## α-quartz SiO2 (P3221), Sn on Si's site next to Sn on Si's site, charge -1, spin 1/2, about C1 symmetry, nucleus: O with 1 Si at 1.60 Å and 1 Sn at 1.97 Å, 3.86 Å from the atom with the most spin
hybrid DFT (HSE06) results
remark: a lower, rearranged state exists
isotropic hyperfine interaction with the oxygen-17 nucleus: -75.3 MHz
A_dip(¹⁷O) (A∥ = A_iso + 2A_dip): -14.6 MHz
eQV_zz/h at the ¹⁷O nucleus: -4.84 MHz
electric field gradient asymmetry parameter: 0.70
∫(ρ↑ − ρ↓) dV over the atom's Voronoi cell: 0.095 electrons
local s-channel spin population (PAW-sphere projection): 0.009 electrons

## hexagonal lanthanum sesquioxide (P-3m1), Mn substitutional on La, charge state 0, total spin 2, approximate point group C1
PBEsol on HSE06 geometries results
total spin-up minus spin-down population of the La atoms: 0.05 electrons
total spin-up minus spin-down population of the Mn atoms: 3.61 electrons
total spin-up minus spin-down population of the O atoms: 0.34 electrons

## monoclinic HfO2(-111) hydroxylated to 2.3 bridged and 2.3 terminal OH groups/nm², surface O atom (bonded to H and Hf, and to Hf of the adsorbate; 0.2 Å above the adsorbate-free surface's top heavy atom) beside intact adsorbed Hf(OtBu)4, adsorbed at an areal density of 0.57/nm²
r²SCAN ΔSCF on r²SCAN+rVV10 geometries results
remark: its lab check passed, but had no case like this
O 1s BE (vs. E_vac of the adsorbate-free surface, one-point calibration to experiment): 536.80 eV
O 1s binding energy shift relative to the substrate peak: 1.60 eV
initial-state contribution to the O 1s core-level shift relative to the substrate peak: 0.60 eV
screening component of the substrate-referenced oxygen 1s binding-energy shift: 1.00 eV

## interstitial Rh in amorphous MgSiO3, charge state +2, EF at midgap, averaged over the lowest-energy site of each cell
DD-PBE0 on r²SCAN geometries results
remark: not checked against measurements; a learned potential made the glass; the glass settled further in some cells
solution energy relative to an isolated Rh atom: -1.91 eV

## bare C54-TiSi2(001), surface Ti atom (bonded to 8 Si, and to N of the adsorbate; 0.1 Å above the adsorbate-free surface's top heavy atom; one of 2 alike) beside intact adsorbed Ti(NMe2)4, coverage 0.64 per nm²
r²SCAN ΔSCF on r²SCAN+rVV10 geometries results
remark: its lab check passed, but had no case like this; the thin slab distorts; the surface is metastable, as it has a lower form; partly dissociated, with a bond stretched by over 18%; its calibration, in a metal, may not carry over
EB(Ti 2p3/2) (EF = 0, calibrated to one experimental line): 454.19 eV

## Ta vacancy in a stack of amorphous SiO2 between TaN(001) electrodes with 4.0 more O per nm², at interface 1, in the electrode monolayer next to the oxide, with 5 N–defect and 1 O–defect bonds, 8.0×10¹³ cm⁻²
DFT (PBEsol) results
remark: one site in one model; includes another atom's leaving its site; only its sign was checked against measurements
change in n-type Schottky barrier height, ΔSBH_n (positive with rising EWF): -0.06 eV

## a-InGaZnO4, H atom (neighbours Zn at 1.58 Å (which has 3 O), Ga at 1.96 Å (3 O); nearest O at 2.41 and 2.70 Å) at an O vacancy holding one H (charge -1; as H on metal; the missing O was bonded to 2 Ga and 1 Zn; nearest metals Ga at 1.5 Å, Ga at 1.5 Å, Zn at 2.0 Å, Zn at 3.8 Å and In at 3.8 Å)
HSE06 on r²SCAN geometries results
remark: such values missed their lab check, which had only other elements; a learned potential made the glass; metals trap two of the electrons, and in HSE06 such forms are almost never as stable as charge +1
²H quadrupole coupling constant C_Q: 0.058 MHz
quadrupolar asymmetry parameter ηQ: 0.37

## diamond-cubic Ge (Fd-3m), Sb on Ge's site next to a vacancy of Ge, at the measured lattice, charge -2, spin 1/2, about Cs symmetry, nucleus: Ge with 4 Ge at 2.46 to 2.53 Å, 2.53 Å from the atom with the most spin, mean of 2 alike
r²SCAN on HSE06 geometries results
remark: probably depends on the cell's size; the isotropic part lacks core polarization
isotropic ⁷³Ge hyperfine constant: -21.7 MHz
anisotropic ⁷³Ge hyperfine coupling constant b (A∥ = a + 2b): -3.18 MHz

## Ca-doped rocksalt AlN with 12.5% cation substitution and charge-compensating vacancies on 4.17% of the nitrogen sites, stress-free, Al42Ca6N46 SQS supercell, one configuration
DFT (PBEsol) results
remark: not checked against measurements
unit-cell parameter a: 4.172 Å

## the reaction Ir(MeCp)(chd)* → Ir(cyclo[C(CH2)CHCHCHCH])(chd)* + H* on Ir(111) precovered with 5.6 CO per nm², 1.61 nm² cell, chd: 1,3-cyclohexadiene
harmonic transition-state theory on optB88-vdW//rev-vdW-DF2 results
remark: the same calculation in rev-vdW-DF2 missed its lab check on clean surfaces' barriers; includes a transfer of charge that depends on the cell, and is probably overstated; may be too fast, as any rise to the separated fragments isn't counted
log10 of the rate constant of the forward reaction in s⁻¹ at 200 °C: 4.5
log10 of the rate constant of the forward reaction in s⁻¹ at 300 °C: 5.9
log10 of the rate constant of the forward reaction in s⁻¹ at 400 °C: 6.8

## silylation channel of the gas-phase NiCl2 + SiH2Cl2 reaction leading to Ni(SiHCl2)Cl + HCl
ωB97X-D3(BJ) results
interatomic distance R(H-Cl) of the newly created bond in the second product: 1.28 Å
Mayer's bond order for the new hydrogen-chlorine bond in the second-listed product: 0.99

## α-aluminum(III) oxide (R-3c), Fe at an interstitial site, total spin moment of 1 μB in the +3 charge state and 0 μB in the +2 charge state
DD-r²SCAN results
remark: a lower electronic state was found; the spin is unsure; such values missed their lab check
emission linewidth at 0 K for electron capture by the +3 charge state: 0.78 eV
emission linewidth at 0 K for hole capture by the +2 charge state: 0.76 eV

## isolated V adatom on single-layer MoTe2
rev-vdW-DF2 results
remark: the same calculation in r2SCAN+rVV10 missed its lab check on barriers; a closer site of lower spin may have been missed
hopping barrier along the easiest diffusion direction: 0.520 eV

## nonpolar o-phase (Pbcn) ZrO2 (100) film with 6 layers of metal ions and vacuum on both sides, 1 O removed from each face of the 29 Å² slab cell with 2 F added for each one, indexed using cell edges of 5.0, 5.6 and 5.2 Å
r²SCAN+rVV10 results
remark: not checked against measurements; the Pbcn crystal isn't quite a minimum
abs. IP polar displacement, cations vs. anions, film center: 0.156 Å
magnitude of the out-of-plane cation off-centering relative to the anions at the slab center: 0.000 Å

## initially clean Al(110) with 8.9 Br atoms added per nm², recoil ejection of Br from the surface, bromine at the very top of the slab, attached through 1 Br–Al bond, recoiling perpendicularly outward, 0 K, 0.90 nm² cell
DFT (r2SCAN) results
remark: this method missed its lab check on differences between elements' cohesive energies
energy to remove a neutral Br atom to infinity without relaxation: 4.35 eV

## reaction Al(CH3CH(CH2)CH3)3* → Al(CH3CH(CH2)CH3)2* + CH3CH(CH2)CH3* on Al/Sc-terminated Al3Sc(111) precovered with 2.5 CH3CH(CH2)CH3 per nm², slab cell with a surface area of 2.03 nm²
r²SCAN+rVV10//rev-vdW-DF2 results
remark: the same calculation in rev-vdW-DF2 missed its lab check on clean surfaces' barriers; any barrier to entering the layer is left out
apparent activation energy relative to the gas-phase reactant: -0.97 eV

## clean Ni(111), ordered monolayer of the phosphonic acid C18H39O3P (R-PO(OH)2 → RPO3H* + ½ H2, R = octadecyl), molecules packed at 3.85 per nm², 1 to a cell
r²SCAN+rVV10 on rev-vdW-DF2 geometries results
remark: this kind of calculation missed its lab check; such changes were mostly too negative
ΔΦ: -1.07 eV

## amorphous indium gallium zinc oxide with an atomic ratio of In:Ga:Zn = 1:3:2, O atom (bonded to 1 In, 1 Ga and 2 Zn at 1.85 to 2.41 Å), sample 8, generated by quenching, no defect introduced
r²SCAN with semicore states results
remark: such values missed their lab check; a learned potential made the glass
¹⁷O quadrupolar coupling constant C_Q: -2.17 MHz

## thermal ALD of MoSi2 on Mo/Si-terminated tetragonal MoSi2(110) from MoF5, then SiH3N(CH3)2, doses: 10 Pa for 2 s then 100 Pa for 10 s, with 5 s purges
a mean-field microkinetic model on optB88-vdW//rev-vdW-DF2 (worse than guessing on published processes) results
remark: this model missed its lab check; growth from the precursor alone may be false; some by-products' volatility is assumed; saturation is unsure, as dense layers rebuild the surface; self-limited growth, with solid C favoured; the amount may depend on the film's assumed reach; not yet steady
net growth per cycle (GPC) of Mo at 400 °C: 5.4 atoms/nm²
net growth per cycle (GPC) of Si at 400 °C: 11 atoms/nm²

## the gas-phase protolysis Ir(hfac)(CO)2 + HCOOH → Ir(HCOO)(CO)2 + Hhfac, Hhfac: hexafluoroacetylacetone (enol), hfac: hexafluoroacetylacetonate
ωB97X-D3(BJ) results
ΔSr(T = 298 K, P = 1 bar): 14.6 J/(mol K)
zero-point energy difference (products minus reactants): 1.2 kJ mol⁻¹

## SiC (carborundum) (P6_3mc), P substituting for C at the C core of an intrinsic (vacancy-type) Frank partial, 4H polytype, b = 1/4[0001], ξ along ⟨11-20⟩, faulted (0001) plane, lowest-energy core among those searched, 12.3 Å line length per defect
dielectric-dependent r²SCAN hybrid on r²SCAN geometries results
remark: the same calculation in r2SCAN missed its lab check in Si
binding energy to the dislocation in charge state +1 (positive = attractive): 2.44 eV

## Ti at the coincidence interface of Rh(111) with N-terminated WC-type TaN(0001), substituting for Rh 0.8 Å from the interface plane, one solute atom per 1.00 nm², matched at 16:13 surface cells, rotated by 13.9°, TaN strained by 1.5% and 1.5%
DFT (r2SCAN) results
remark: not checked against measurements; an idealized interface, with no sites tried inside the TaN
segregation energy ΔE_seg from a bulk Rh substitutional site (negative if bound): -0.84 eV

## β-phase Si3N4 (10-10) surface with areal densities of 4.5 NH2/nm² and 4.5 NH/nm², band of the bend of NH bonded to two Si (2 modes per cell) at the reacting site before the step N-H* + Hf(NMe2)4 → N-Hf(NMe2)3* + HNMe2, 1.3 nm² per periodic cell
DFT (PBEsol) results
remark: such values missed their lab check in r2SCAN+rVV10
intensity-weighted band center in the harmonic approximation: 1134 cm⁻¹

## wurtzite GaN (P63mc), Fe on Ga's site next to a vacancy of N, net spin 5 μB at charge +1 and 4 μB at charge 0
DD-r²SCAN results
remark: such values missed their lab check
E_rel (q = +1, from the q = 0 geometry): 0.55 eV
Huang–Rhys factor in charge state +1, starting from the geometry of charge state 0: 13
ħΩ (charge +1, +1/0 configuration coordinate): 35 meV
E_rel (q = 0, from the q = +1 geometry): 0.54 eV
Huang–Rhys factor in charge state 0, starting from the geometry of charge state +1: 14
ħΩ (charge 0, +1/0 configuration coordinate): 33 meV